First-principles data

Formula	Space group	System	Method	Remark	Result
Zr2Ge	-	thin film exposing the (100) face, ≈10-Å-thick layer	PBEsol	-	lattice constant a 3.904 Å; lattice constant b 7.686 Å; mean distance to the nearest neighbour 2.779 Å; height between the outermost atoms 8.242 Å
2H-niobium(IV) sulfide	P63/mmc	Y on the Nb site, 1 out of 8	r2SCAN+D3(BJ)	-	substitution energy -0.2 eV
PdNi5	P-6m2	(11-20) surface, 7.6 Å film	MACE-MPA-0 (machine-learned potential)	-	surface energy 2.3 J/m2
Ga2S2Te	I41md	C on the Ga site, 1 out of 16	WC	-	computed gap between filled and empty levels 0.269 eV
Ba2CuGa3Ge4	P-4m2	La on the Ba site, 25% La substitution	BEEF-vdW	doubtful	density of states within about 0.4 eV of the Fermi level 0.346 states/eV per atom
gallium(II) oxide	P41212	(001)-oriented surface, t_film = 11.2 Å	r2SCAN	-	surface energy 1.8 J/m2
Ir4Ni5	I4/mmm	(100)-oriented surface, t_film = 7.8 Å	HSE06	-	density of states within about 0.2 eV of the Fermi level 0.469 states/eV per atom; spin polarisation near the Fermi level 6.13 %; largest spin moment on one atom 1.196 μB
RuIr5Ga4	P4/mmm	(101)-oriented surface, t_film = 11.2 Å	v2-sregTM	-	density of states within about 0.2 eV of the Fermi level 0.603 states/eV per atom
Mg2Rh3In	Cmmm	-	r2SCAN+D3(BJ)	-	formation energy -0.6 eV/atom
BaCaSb	P4/nmm	(100)-oriented surface, t_film = 7.4 Å	LDA	-	work function 2.9 eV
RbGeSbBr6	P312	(11-20)-oriented surface, t_film = 3.6 Å	sX-LDA	-	ionization energy 6.7 eV
Ag2GeTe3	Cmc21	(110)-oriented surface, t_film = 19.8 Å	PBEsol	-	surface energy 0.2 J/m2
Ti3Rh	Cmcm	-	r2SCAN	-	lattice constant a 6.390 Å; lattice constant b 8.895 Å; lattice constant c 4.394 Å
tantalum diarsenide	I4/mmm	(100)-oriented surface, t_film = 10.2 Å	MS1	doubtful: it includes the strain energy of another functional's geometry	surface energy 1.4 J/m2
BeZnSi2P4	I-4	In on the Zn site, 1 out of 5	MACE-MPA-0 (machine-learned potential)	-	substitution energy 0.9 eV
Pd3Au3Cu2	Immm	(100)-oriented surface, t_film = 3.9 Å	rev-vdW-DF2	-	density of states within about 0.2 eV of the Fermi level 0.635 states/eV per atom
Zr3PdAu2Zn3	P-62m	-	PBEsol	-	volume 17 Å³/atom
Ta2Co2AlSb	I-42d	-	SevenNet-l3i5 (machine-learned potential)	without LO-TO splitting	highest zone-center phonon frequency 306 cm-1
Co3NiAs3S5	R3	-	r2SCAN+rVV10	-	density of states within about 0.4 eV of the Fermi level 0.538 states/eV per atom
La3TiPd12	P4/mmm	neutral Pd vacancy (site 3 of 5), 32-atom cell	TASK	-	density of states within about 0.4 eV of the Fermi level 0.248 states/eV per atom
PdNi2	P-3m1	(10-11)-oriented surface, t_film = 8.8 Å	PBEsol	-	density of states within about 0.2 eV of the Fermi level 1.664 states/eV per atom; spin polarisation near the Fermi level -63.98 %; largest spin moment on one atom 0.816 μB
MgYAg2	P4/mmm	-	r2SCAN	-	density of states within about 0.4 eV of the Fermi level 0.545 states/eV per atom; shear modulus (Hill average) 27.28 GPa; Young's modulus (Hill average) 72.08 GPa; elastic constant C11 86.12 GPa; elastic constant C12 53.23 GPa; elastic constant C13 56.50 GPa
RbTlIn2I4	P2/m	-	PBEsol	-	mean electronic relative permittivity 5.748; long-wavelength refractive index (mean over directions) 2.397
Y2Sc2Ge2N	I4/mmm	-	PBEsol	-	volume 19 Å³/atom
Ti5VC3N3	Pm	Cl on the N site (next to 5 Ti and 1 V), 1 out of 6	mBEEF	doubtful: it includes the strain energy of another functional's geometry	substitution energy 3.4 eV
Sc2S3	-	Se substituting for S (3-fold site) in a sheet, 1 in 21	HSE06	doubtful: it includes the strain energy of another functional's geometry	substitution energy 0.3 eV
CsCaSbCl6	P312	-	HSE06	-	computed widest gap near the Fermi level 4.426 eV; computed gap between filled and empty levels 4.426 eV
LiCrP2O7	P21	neutral Li vacancy, 44-atom cell	r2SCAN+rVV10	-	net spin moment of the cell 11 μB; largest spin moment on one atom 2.488 μB
Ti6NiAs2	-	thin film exposing the (10-10) face, around 12 Å in thickness, indices relative to the ordered structure's axes	HSE06	-	density of states within about 0.2 eV of the Fermi level 0.448 states/eV per atom; spin polarisation near the Fermi level 14.29 %; largest spin moment on one atom 1.251 μB
ordered W0.5Mo0.5Si	P4mm	-	PBEsol	-	density of states within about 0.4 eV of the Fermi level 0.323 states/eV per atom
B2PSb	R3m	(11-20)-oriented surface, t_film = 3.5 Å	HSE06	-	ionization energy 5.8 eV
Pt4NiCuAl9	Cm	neutral Al vacancy (site 8 of 9), supercell of 45 atoms	HSE06	-	density of states within about 0.4 eV of the Fermi level 0.346 states/eV per atom